First-principles data

With TM, we obtain for NbMoSiC3 (P3m1) (P3m1 order with 21% unlike pairs) (remark: doubtful: it includes the strain energy of another functional's geometry) an energy per atom referenced to the P3m1-ordered phase with 14% unlike pairs of 3.093 meV atom⁻¹. Calculations on HgN2 (C2/m) (at 0.5 GPa) with PET-OMAD-S+D3(BJ) (machine-learned potential) (remark: doubtful: it relaxed to a cell whose proportions differ from the given one's by over 8%) yield an average volume per atom of 18.4 A^3/atom. With rVV10, we obtain for hexagonal Pd₂InTe (P6̄m2) a formation energy from the elements of -0.37 eV per atom. Calculations on AlAsO4 (C2) with hybrid DFT (HSE06) yield a calculated electronic band gap of 3.49 eV. Calculations on C6H16B2Cl4N2 (P-1) with HSE06+D3 yield a maximum distance from C to its first-shell neighbors of 1.091 Å. With DFT (LDA), we obtain for a sheet of TiS₂ (in the HfS₂ lattice) an EA of 5.88 eV. Calculations on cubic Zr₄Rh₄Sb₃As (P4̄3m) with DFT (PBEsol) yield an elastic stiffness constant C44 of 70.83 GPa, a Poisson's ratio (Voigt–Reuss–Hill average) of 0.309, an aggregate compressional wave velocity V_P of 5.365 km s⁻¹, an isotropic aggregate V_S of 2.820 km s⁻¹ and an elastic Debye temperature θ_D of 346.6 K. With HSE12s, we obtain for HfSiO4 (Cmmm) a calculated lowest direct bandgap of 3.834 eV.